DFT results

Q: What does DFT-PBEsol give for V_Se^{0} in Y8As4PSe3 (R-3m) (32-atom cell)?
A: The D(E) averaged from about 0.4 eV below to about 0.4 eV above EF is 0.312 states/eV per atom.

Q: What does DFT-PBEsol give for Cd_Ag in Cr2AgSe4 (I41/amd) (1 in 4)?
A: The D(E) averaged from about 0.4 eV below to about 0.4 eV above EF is 0.367 states/eV per atom, the spin polarization P close to the Fermi level is 66.53 %, the M_tot per cell is 21.38 μB and the maximum site-projected spin moment is 2.847 μB.

Q: What does DFT-r2SCAN give for Bi substituting for Ta in ZrTi2TaN4 (P2/m) (1 in 4)?
A: The D(E) averaged from about 0.4 eV below to about 0.4 eV above EF is 0.396 states/eV per atom.

Q: What does DFT-HSE06 give for a neutral Rh-on-Ti antisite in TiRh7 (Fm-3m) (32-atom cell)?
A: The D(E) averaged from about 0.4 eV below to about 0.4 eV above EF is 0.792 states/eV per atom.

Task: estimate the DFT-HSE06 result for Ti3VSi2Ge2 (Pmmm).
Answer: D(E) averaged from about 0.4 eV below to about 0.4 eV above EF 0.402 states/eV per atom

Task: estimate the DFT-r2SCAN result for a neutral Pd vacancy (site 4 of 4) in MgPd9Cu2 (P4/mmm) (48-atom cell).
Answer: D(E) averaged from about 0.4 eV below to about 0.4 eV above EF 0.848 states/eV per atom

Task: estimate the DFT-HSE06 result for Ge_Ga (site 3 of 4) in CaNi4Ga8 (C2/m) (1 in 16).
Answer: D(E) averaged from about 0.4 eV below to about 0.4 eV above EF 0.268 states/eV per atom

Q: What does AM05 give for Zr_Al (site 2 of 3) in FeAl6 (Cmcm) (1 in 24)?
A: The D(E) averaged from about 0.4 eV below to about 0.4 eV above EF is 0.370 states/eV per atom.

Q: What does r2SCAN+SOC give for CaTi2In4 (I4/mmm)?
A: The D(E) averaged from about 0.4 eV below to about 0.4 eV above EF is 0.772 states/eV per atom.

Task: estimate the DFT-r2SCAN result for Zr6Pb2O (P4/mnc).
Answer: D(E) averaged from about 0.4 eV below to about 0.4 eV above EF 0.650 states/eV per atom

Task: estimate the OFR2 result for Sc2IrRhPt2Zn2 (P-4m2).
Answer: D(E) averaged from about 0.4 eV below to about 0.4 eV above EF 0.392 states/eV per atom

Task: estimate the MVS result for W_Ti in ScTi2Fe3 (P4/mmm) (1 in 8).
Answer: D(E) averaged from about 0.4 eV below to about 0.4 eV above EF 0.610 states/eV per atom

Q: What does DFT-r2SCAN give for Pd_Au (site 2 of 2) in Au3O4 (P21/c) (1 in 12)?
A: The D(E) averaged from about 0.4 eV below to about 0.4 eV above EF is 0.333 states/eV per atom.

Q: What does DFT-PBEsol give for V_Pt^{0} in BaRhPt2Ga4 (R-3m) (32-atom cell)?
A: The D(E) averaged from about 0.4 eV below to about 0.4 eV above EF is 0.413 states/eV per atom.

Task: estimate the DFT (LDA) result for Sc2Pd5Al (Pbam).
Answer: D(E) averaged from about 0.4 eV below to about 0.4 eV above EF 0.544 states/eV per atom

Q: What does DFT-r2SCAN give for Ag_Au in Au2Sn3 (R-3c) (1 in 12)?
A: The D(E) averaged from about 0.4 eV below to about 0.4 eV above EF is 0.422 states/eV per atom.

Task: estimate the optB88-vdW result for Zn substituting for Pt in PtAg3 (Pm-3m) (1 in 8).
Answer: D(E) averaged from about 0.4 eV below to about 0.4 eV above EF 0.274 states/eV per atom

Task: estimate the DFT-PBEsol result for V_Ba^{0} in BaYPt2P2 (P-3m1) (24-atom cell).
Answer: D(E) averaged from about 0.4 eV below to about 0.4 eV above EF 0.544 states/eV per atom

Task: estimate the DFT-PBEsol result for F substituting for B in Hf4BC3 (Pm-3m) (1 in 4).
Answer: D(E) averaged from about 0.4 eV below to about 0.4 eV above EF 0.196 states/eV per atom

Task: estimate the MS1 result for YRhAl5 (P4/mmm).
Answer: D(E) averaged from about 0.4 eV below to about 0.4 eV above EF 0.273 states/eV per atom

Q: What does DFT-PBEsol give for Ba9In4 (I4/m)?
A: The D(E) averaged from about 0.4 eV below to about 0.4 eV above EF is 1.135 states/eV per atom.

Q: What does OFR2 give for AlTaSe2S2 (P-1)?
A: The D(E) averaged from about 0.4 eV below to about 0.4 eV above EF is 0.173 states/eV per atom.

Task: estimate the DFT-r2SCAN result for a neutral Ta vacancy in TaRu2Pt (P4/mmm) (32-atom cell).
Answer: D(E) averaged from about 0.4 eV below to about 0.4 eV above EF 0.863 states/eV per atom

Task: estimate the DFT-PBEsol result for MgLaPdSi2 (I-4m2).
Answer: D(E) averaged from about 0.4 eV below to about 0.4 eV above EF 0.263 states/eV per atom

Q: What does DFT (LDA) give for Ba3In2Ge2 (Immm)?
A: The D(E) averaged from about 0.4 eV below to about 0.4 eV above EF is 0.448 states/eV per atom.

Q: What does DFT-r2SCAN give for Li_Pd in Mg3PtPd2 (P4/mmm) (5.56% Li)?
A: The D(E) averaged from about 0.4 eV below to about 0.4 eV above EF is 0.272 states/eV per atom.

Task: estimate the r2SCAN+D3(BJ)-ATM result for V_Rh^{0} in LaHfRh2 (P4/mmm) (32-atom cell).
Answer: D(E) averaged from about 0.4 eV below to about 0.4 eV above EF 0.758 states/eV per atom

Task: estimate the MS-PBEl result for BaAuZn2Si (I4mm).
Answer: D(E) averaged from about 0.4 eV below to about 0.4 eV above EF 0.369 states/eV per atom

Task: estimate the DFT-HSE06 result for Sn_Ge (site 2 of 3) in Ge3Sb2SeTe5 (P1) (1 in 9) (remark: doubtful).
Answer: D(E) averaged from about 0.4 eV below to about 0.4 eV above EF 0.193 states/eV per atom

Task: estimate the DFT-HSE06 result for ZrNb3CN3 (P3m1).
Answer: D(E) averaged from about 0.4 eV below to about 0.4 eV above EF 0.317 states/eV per atom

Task: estimate the N12 result for Ni2SnAs (Pmmn).
Answer: D(E) averaged from about 0.4 eV below to about 0.4 eV above EF 0.499 states/eV per atom

Task: estimate the DFT-r2SCAN result for Al substituting for Zn in ScCo4Zn (F-43m) (1 in 4).
Answer: D(E) averaged from about 0.4 eV below to about 0.4 eV above EF 0.876 states/eV per atom, spin polarization P close to the Fermi level -51.88 %, M_tot per cell 23.73 μB and maximum site-projected spin moment 1.759 μB